First-principles data

| compound | symmetry | system | functional | remark | result | measured |
|---|---|---|---|---|---|---|
| In₂Al₃P₂Sb₃ | R3m | 0.5 GPa | r²SCAN+SOC | - | volume per atom 28 A^3/atom | - |
| MoRh₅ | P6̄2m | - | HSE06 | - | N(E) within ~0.2 eV of E_F 0.690 states/eV per atom | - |
| Cs₂K₂Mg₄SbAs₃ | I4mm | +1.5% isotropic strain within the (001) plane | DD-r²SCANH | - | calculated energy gap 2.1 eV | - |
| Li₂InAlSeS₃ | P1 | - | HSE06 | - | calculated energy gap 3.8 eV | - |
| K₂MgSnTe₄ | I4̄2m | - | B3PW91 | - | calculated lowest direct band-gap energy E_dir 2.257 eV | - |
| La₃FeBi | R3m | +2% isotropic strain within the (0001) plane | AM05 | - | volume per atom 29 A^3/atom | - |
| Ni₂Ga₂Sn | P3̄m1 | - | PBEsol | - | volume per atom 15 A^3/atom | - |
| Sn2Cl3Br | Cmcm | - | r²SCAN+rVV10 | - | volume per atom 33 A^3/atom | - |
| K₃MgZnBiO₆ | C2 | - | MS1 | - | electron effective mass m* 0.46 m0 | - |
| AlSnCu | Ima2 | - | r2SCAN | - | N(E) within ~0.4 eV of E_F 0.296 states/eV per atom; max. Γ phonon freq. (computed cell) 232.3 cm⁻¹; E_mix (ref. Al₂Cu and Sn₂Cu, both I4/mcm) 60.63 meV per atom | - |
| MgSiO3 | Ibam | +2.25% shear strain between [001] and [010] | PBEsol | - | calculated energy gap 4.3 eV | unstrained MgSiO3 (enstatite, Pbca): band gap 8.8 eV (300 K, normal-incidence specular reflectance) |
| B2 PdCu | - | - | LDA | doubtful: the average over energy may be far from the value at the Fermi level itself, and can even change the other way | N(E) within ~0.2 eV of E_F 0.980 states/eV per atom | - |
| PdHgS₂ | P3m1 | in the PtHgS₂ lattice | evGW0@r²SCAN | - | calculated energy gap 1.0 eV | - |
| Ta₃S₂ | I4/mmm | in the V₃S₂ lattice | HSE06+D3(BJ) | doubtful: this method may have relaxed the cell to another structure than the given one | N(E) within ~0.2 eV of E_F 0.309 states/eV per atom | - |
| RbLiSnCl₆ | P312 | +1.6% isotropic strain within the (0001) plane | HSE06+BSE | - | binding energy of the lowest Q = 0 exciton 2.052 eV; energy of the first bright exciton 2.998 eV | - |
| Mg₂AgZn₂Hg | C2/m | +1.5% isotropic strain within the (001) plane | HSE06 | - | calculated energy gap 0.0 eV | - |